Calculations on the (010) facet of monoclinic NaNiO₂ (sodium nickel oxide) in P2₁/c (6.0 Å thick) with PBEsol+DMFT yield a largest lasting magnetic moment of any d shell in the paramagnetic regime of 1.810 μ_B and a maximum short-time (τ = 0) d-shell moment of 1.875 μ_B.
Calculations on iron incorporated on the zinc sublattice in hexagonal zinc telluride in P6₃mc (1 of 18 replaced) with PBEsol+DMFT (remark: doubtful: the run may have ended in a false, metastable or unconverged electronic or spin state) yield a largest lasting magnetic moment of any d shell in the paramagnetic regime of 3.847 μ_B and a maximum short-time (τ = 0) d-shell moment of 3.875 μ_B.
With PBEsol+DMFT, we obtain for an isolated sheet of rhombohedral Te8 V1 Zr3 in R3̄m (layer number N = 1) a largest lasting magnetic moment of any d shell in the paramagnetic regime of 2.041 μ_B and a maximum short-time (τ = 0) d-shell moment of 2.546 μ_B.
Calculations on the (112̄0) facet of rhombohedral Co1 Pd1 Pt2 in R3̄m (5.4 Å thick) with PBEsol+DMFT yield a largest lasting magnetic moment of any d shell in the paramagnetic regime of 1.774 μ_B and a maximum short-time (τ = 0) d-shell moment of 2.000 μ_B.